DFT results

Within PBE, LiLuPtGe (F4̄3m, No. 216) is found to have a computed VBM–CBM gap of 0.00 eV. Within r2SCANh, Lu₃CuSiS₇ (R3, No. 146) is found to have a computed VBM–CBM gap of 2.53 eV. LiAg₂PS₄ (I4̄2m, No. 121) was studied in HSE06, where its computed VBM–CBM gap equals 1.20 eV. TiGeSiO₆ (P1, No. 1) was studied in HSE06, where its computed VBM–CBM gap equals 6.24 eV.